DFT results

monoclinic PtTa2Te6 (C2/m) | rVV10 | volume: 28.5 Å³/atom
MgMnZn6 (Amm2), (010) surface, 12.4 Å film | HSE | density of states within about 0.2 eV of the Fermi level: 0.299 states/eV per atom | spin polarisation near the Fermi level: -27.38 % | largest spin moment on one atom: 4.014 μB
monoclinic VPt3Se8 (P2/m), neutral Se_Pt defect (site 2 of 3), 24-atom simulation cell | GGA-PBEsol | density of states within about 0.4 eV of the Fermi level: 0.401 states/eV per atom | spin polarisation near the Fermi level: 36.16 % | net spin moment of the cell: 2.89 μB | largest spin moment on one atom: 1.912 μB
trigonal K3Ta2PbO9 (P-3m1) | r2SCAN-L | density of states within about 0.4 eV of the Fermi level: 0.469 states/eV per atom
orthorhombic In2Al5AsSb6 (Imm2), neutral As_In defect (next to 2 As and 2 Sb), 28-atom host supercell, chemical potentials taken from the elemental phases | r2SCAN+D3(BJ) (remark: doubtful: it includes the strain energy of another functional's geometry) | formation energy: 1.80 eV
tetragonal Pb7SeTe6 (I4/mmm), neutral V_Pb defect (site 2 of 4), 28-atom simulation cell | AM05 | calculated widest gap near the Fermi level: 0.371 eV | calculated gap between filled and empty levels: 0.371 eV
orthorhombic TiNb6Ga (Amm2), Hf_Ti defect, 1/4 substitution | LDA (remark: doubtful: it includes the strain energy of another functional's geometry) | substitution energy: 0.16 eV
monoclinic MgMnO2 (C2/m), neutral V_Mg defect, 32-atom simulation cell | DD-RSH-CAM | calculated gap between filled and empty levels: 3.640 eV | net spin moment of the cell: 2 μB | largest spin moment on one atom: 4.505 μB
Ti4Al3 (P63/m), (0001) surface, 9.0 Å film | r²SCAN | mean distance to the nearest neighbour: 2.721 Å | distance between the film's outermost nuclei: 6.826 Å | shortest distance between two atoms: 2.676 Å
tetragonal Rh8InGaAl6 (I4/mmm) | PBEsol+DMFT | largest lasting moment of a d shell in the paramagnet: 0.046 μB | largest instantaneous moment of a d shell: 1.130 μB | mass enhancement of the quasiparticles: 1.085
tetragonal FeCoPt(100) slab (I4mm), t_film = 4.0 Å | HSE12s | density of states within about 0.2 eV of the Fermi level: 0.334 states/eV per atom | spin polarisation near the Fermi level: -39.19 % | largest spin moment on one atom: 3.503 μB
monoclinic TiCu9 (C2/m) | MACE-MPA-0 (machine-learned potential) | volume: 12.5 Å³/atom
ZrMoSe4 (Cm), sheet, 2 layers | HSE03 (remark: doubtful) | electron affinity: 5.63 eV
tetragonal CsRbK2Sr4Bi4 (I4mm) | HSE | volume: 48.0 Å³/atom
hexagonal BaPd6Ge4 (P-6m2) | SG4 | density of states within about 0.4 eV of the Fermi level: 0.445 states/eV per atom
monoclinic Nb2WS5Se (Cm), neutral V_W defect, 36-atom host supercell, chemical potentials taken from the elemental phases | MACE-MPA-0 (machine-learned potential) (remark: doubtful: it includes the strain energy of another functional's geometry) | formation energy: 4.52 eV
tetragonal AgCo3IrAl3 (P4mm) | EV93 | density of states within about 0.4 eV of the Fermi level: 0.710 states/eV per atom | spin polarisation near the Fermi level: -46.62 % | largest spin moment on one atom: 1.814 μB
tetragonal Ag2AlBSe4 (I-4) | MACE-MPA-0 (machine-learned potential) (remark: without LO-TO splitting) | highest zone-center phonon frequency: 497 cm-1
tetragonal NbNi4Al5 (P4/mmm), neutral V_Nb defect, 40-atom host supercell, chemical potentials taken from the elemental phases | BEEF-vdW (remark: doubtful: it includes the strain energy of another functional's geometry) | formation energy: 1.65 eV
monoclinic Ti2V3C4 (C2/m), Sn_V defect (6-fold site), 1/9 substitution | GGA-PBEsol | lattice constant a: 9.905 Å | lattice constant b: 2.970 Å | lattice constant c: 7.302 Å | mean distance from the doped site to its 6 nearest neighbours: 2.207 Å | change in volume per atom: 3.826 %
tetragonal Sr2Zn3InGe4 (P-4m2) | HSE | density of states within about 0.4 eV of the Fermi level: 0.160 states/eV per atom
hexagonal CsYbS2 (P6_3/mmc), Se_S defect, 1/16 substitution | r2SCAN+SOC | density of states within about 0.4 eV of the Fermi level: 2.325 states/eV per atom
tetragonal Ba2Ag2CoO2Se2(100) slab (I4/mmm), t_film = 6.0 Å | GGA-PBEsol | mean distance to the nearest neighbour: 2.372 Å | distance between the film's outermost nuclei: 4.924 Å | shortest distance between two atoms: 1.835 Å
orthorhombic SrCaRhAgN (Pmmm) | r²SCAN | density: 5.653 g/cm³ | mean distance to the nearest neighbour: 2.441 Å | mean distance from Ca to its 2 nearest neighbours: 2.559 Å | mean distance from Sr to its 2 nearest neighbours: 2.666 Å
monoclinic ScHf3Al8 (Cm), Ga_Al defect (site 2 of 4), 1/24 substitution | HISS | density of states within about 0.4 eV of the Fermi level: 0.260 states/eV per atom
rhombohedral Li2CaAg2P2(10-11) slab (R-3m), t_film = 10.9 Å | GGA-PBEsol | electron affinity: 3.23 eV
rhombohedral PtAgBi6(11-20) slab (R-3), t_film = 7.0 Å | GGA-PBEsol | surface energy: 0.48 J/m2
cubic K3GaH6 (Fm-3m) | r²SCAN | formation energy: -0.17 eV/atom
rhombohedral Al2B3P4As(11-20) slab (R3m), t_film = 5.2 Å | HSE (remark: doubtful: the cells may differ in a second way, such as a distortion that only some of them made, so their differences needn't come from the stated change) | calculated smallest direct gap: 0.321 eV
NiIn6Bi2 (P-62m), (10-10) surface, 6.9 Å film | N12 (remark: doubtful) | density of states within about 0.2 eV of the Fermi level: 0.474 states/eV per atom
NiAs-type TiS, Pt_Ti defect, 1/18 substitution | r2SCAN+rVV10 | substitution energy: 3.41 eV
tetragonal Ti3GeO8 (P-4m2), neutral V_O defect (site 2 of 4), 48-atom simulation cell | r²SCAN | mean outward shift of the defect site's first shell of neighbours: 0.049 Å | largest shift of a host atom: 0.138 Å